First-principles data

- α-Al2O3 (space group R-3c), C on O's site next to C on O's site, charge +2, atom: Al with 4 O at 1.73 to 2.16 Å and 2 C at 2.06 to 2.07 Å, 2.1 Å from the defect: HSE06 ΔSCF on r2SCAN geometries (remark: such values missed their lab check, which had only other elements) Al 2p core-level shift (CLS) referenced to the ideal bulk crystal 1.02 eV
- Al2O3/4H-SiC(0001), Al atom (bonded to 4 O at 1.76 to 1.80 Å; 4.5 Å into the amorphous Al2O3 from the interface at the Si face (0001) of 4H-SiC) in a stack: PBEsol ΔSCF on HSE06 geometries (remark: atoms' shifts narrowly missed their lab check; one small model of the interface; the frozen core made Al's shifts 12% off in test molecules) Al 2p chemical shift from the average binding energy in the bulk-like region of the amorphous Al2O3 -0.06 eV, initial-state Al 2p core-level shift with respect to the average line position inside the a-Al2O3 -0.03 eV, final-state part of the Al 2p CLS (vs. a-Al2O3 interior mean) -0.03 eV